With HSE06-D3//r²SCAN+rVV10, we obtain for TiCp2Me2 adsorbed on α-cristobalite SiO2(101) with 4.9 single silanols per nm² (coverage 0.61 per nm², intact) (remark: the same calculation in r2SCAN+rVV10 missed its lab check) an adsorption energy, negative when adsorption is favourable of -0.90 eV.